Formula; Symmetry; Theory; Longitudinal speed of sound in a polycrystal [km/s]; Transverse speed of sound in a polycrystal [km/s]; Elastic Debye temperature [K]
trigonal Hg3Al3S3I2Br; P31m, trigonal; SOGGA; 2.448; 1.381; 151.8